Q: What does DFT-PBEsol give for Hg$_3$Mg$_2$Zn$_2$Se$_7$ (P1)?
A: The longitudinal acoustic velocity (polycrystalline average) is 3.549 km/s, the transverse acoustic velocity v$_T$ in polycrystalline form is 1.697 km/s and the Debye temperature from elastic constants is 191.7 K.

Q: What does DFT-PBEsol give for B$_2$NP (Pmc2$_1$)?
A: The longitudinal acoustic velocity (polycrystalline average) is 12.77 km/s, the transverse acoustic velocity v$_T$ in polycrystalline form is 8.225 km/s and the Debye temperature from elastic constants is 1313 K.

Q: What does DFT-PBEsol give for Ba2Al3GaTe8 (P-42m)?
A: The longitudinal acoustic velocity (polycrystalline average) is 2.953 km/s, the transverse acoustic velocity v$_T$ in polycrystalline form is 1.687 km/s and the Debye temperature from elastic constants is 172.7 K.

Q: What does PET-MAD-S 1.6 (machine-learned potential) give for Al$_3$GaP$_2$Sb$_2$ (Pm)?
A: The longitudinal acoustic velocity (polycrystalline average) is 5.417 km/s, the transverse acoustic velocity v$_T$ in polycrystalline form is 3.075 km/s and the Debye temperature from elastic constants is 350.1 K.

Task: estimate the PET-OMat-S (machine-learned potential) result for MnCoNiMg (F-43m).
Answer: longitudinal acoustic velocity (polycrystalline average) 5.727 km/s, transverse acoustic velocity v$_T$ in polycrystalline form 3.245 km/s and Debye temperature from elastic constants 462.8 K

Q: What does DFT-PBEsol give for Ca$_2$Ga$_2$In (Immm)?
A: The longitudinal acoustic velocity (polycrystalline average) is 4.224 km/s, the transverse acoustic velocity v$_T$ in polycrystalline form is 2.434 km/s and the Debye temperature from elastic constants is 278.1 K.

Q: What does PET-OMAD-S (machine-learned potential) give for In4SbP3 (P-43m)?
A: The longitudinal acoustic velocity (polycrystalline average) is 4.289 km/s, the transverse acoustic velocity v$_T$ in polycrystalline form is 2.332 km/s and the Debye temperature from elastic constants is 256.6 K.

Q: What does DFT-PBEsol give for MgRhZn (Pm)?
A: The longitudinal acoustic velocity (polycrystalline average) is 4.756 km/s, the transverse acoustic velocity v$_T$ in polycrystalline form is 2.266 km/s and the Debye temperature from elastic constants is 309.8 K.

Q: What does DFT-PBEsol give for TiNi$_3$Pt (Cm)?
A: The longitudinal acoustic velocity (polycrystalline average) is 5.381 km/s, the transverse acoustic velocity v$_T$ in polycrystalline form is 2.628 km/s and the Debye temperature from elastic constants is 381.9 K.

Q: What does PET-OMat-S (machine-learned potential) give for Ag$_3$NbSe$_4$ (P-43m)?
A: The longitudinal acoustic velocity (polycrystalline average) is 2.644 km/s, the transverse acoustic velocity v$_T$ in polycrystalline form is 1.397 km/s and the Debye temperature from elastic constants is 149.0 K.

Q: What does DFT-PBEsol give for AgRhS2 (R3m)?
A: The longitudinal acoustic velocity (polycrystalline average) is 4.804 km/s, the transverse acoustic velocity v$_T$ in polycrystalline form is 2.201 km/s and the Debye temperature from elastic constants is 284.1 K.

Task: estimate the DFT-PBEsol result for FeMn2Pt (P4/mmm) (remark: doubtful).
Answer: longitudinal acoustic velocity (polycrystalline average) 5.692 km/s, transverse acoustic velocity v$_T$ in polycrystalline form 3.469 km/s and Debye temperature from elastic constants 501.0 K